Calculated properties

ScAlWO6 (P-31c)
functional: HSE06
enthalpy of formation: -2.71 eV per atom

C5Ge2Sn (R3m, #160)
functional: PBEsol
enthalpy of formation: 1.00 eV per atom

LiMgRbS2 (I-4m2, #119)
functional: LDA
remark: doubtful: it includes the strain energy of another functional's geometry
enthalpy of formation: -1.48 eV per atom

Sr2Ir (Fm-3m)
functional: N12
enthalpy of formation: 0.19 eV per atom

C3GePb3Sn (Amm2, #38)
functional: HSE06
enthalpy of formation: 1.27 eV per atom

Ag4GeSe6Si (Cm, #8)
functional: AM05
remark: doubtful: it includes the strain energy of another functional's geometry
enthalpy of formation: -0.18 eV per atom

Sc2RuPd (Fm-3m)
functional: r²SCAN+SOC
enthalpy of formation: -0.82 eV per atom

OS7Sn4 (P1, #1)
functional: LDA
remark: doubtful: it includes the strain energy of another functional's geometry
enthalpy of formation: -0.49 eV per atom

HfZr2Ti3N6 (C2/m)
functional: PET-OMat-S (machine-learned potential)
enthalpy of formation: -1.76 eV per atom

CdHg2Te4Zn (R3m, #160)
functional: PBEsol
enthalpy of formation: -0.25 eV per atom

In4Ir3Rh (Im-3m, #229)
functional: PET-OMAD-S (machine-learned potential)
enthalpy of formation: -0.14 eV per atom

GeSe4Sr2 (P2_1/m, #11)
functional: PBEsol
enthalpy of formation: -1.28 eV per atom

F6K2NaZn (I4/m, #87)
functional: r2SCAN
remark: doubtful
enthalpy of formation: -2.63 eV per atom

Cd5S4Se (Cm, #8)
functional: r2SCAN
enthalpy of formation: -0.81 eV per atom

CN3V2Zr2 (Cmmm, #65)
functional: r²SCAN+rVV10
enthalpy of formation: -1.35 eV per atom

TiPb2S3Se3 (P3m1)
functional: r²SCAN+D3(BJ)
enthalpy of formation: -0.52 eV per atom

AgBaSSe2Y (Cmcm, #63)
functional: PBEsol
enthalpy of formation: -1.65 eV per atom

GaSSeTl (R3m, #160)
functional: r²SCAN+D3(BJ)
enthalpy of formation: -0.46 eV per atom

AsCdGe2MgP3 (P1, #1)
functional: vdW-DF3-opt1
remark: doubtful: it includes the strain energy of another functional's geometry
enthalpy of formation: -0.20 eV per atom

Ag2BaS4Si (I222, #23)
functional: r2SCAN
enthalpy of formation: -1.09 eV per atom

IrRhSnZn (F-43m, #216)
functional: HSE06
enthalpy of formation: -0.50 eV per atom

AgAlGeSe2S2 (C2)
functional: PBEsol
enthalpy of formation: -0.51 eV per atom

CGe5SiSn (Pm, #6)
functional: optB88-vdW
remark: doubtful: it includes the strain energy of another functional's geometry
enthalpy of formation: 0.28 eV per atom

Ba3NAs (P63/mmc)
functional: r2SCAN
enthalpy of formation: -1.02 eV per atom

AlAuS2 (R-3m, #166)
functional: MACE-MPA-0 (machine-learned potential)
enthalpy of formation: -0.71 eV per atom

N2ScY (P2/m, #10)
functional: r2SCAN
enthalpy of formation: -2.06 eV per atom

CLaSi2W2 (P4/mmm, #123)
functional: r²SCAN+SOC
enthalpy of formation: -0.43 eV per atom

BaLi3P3Sr2 (R32, #155)
functional: GAM
enthalpy of formation: -0.46 eV per atom

AlAs3In3Sb (Pm, #6)
functional: r²SCAN+SOC
enthalpy of formation: -0.38 eV per atom

Sr3Hf2PbO9 (P-3m1)
functional: HSE06
enthalpy of formation: -2.90 eV per atom

GeSb4SiZn2 (I-42m, #121)
functional: TM
remark: doubtful: it includes the strain energy of another functional's geometry
enthalpy of formation: 0.12 eV per atom

AlNaO6Pb2 (R3, #146)
functional: r2SCAN
enthalpy of formation: -1.68 eV per atom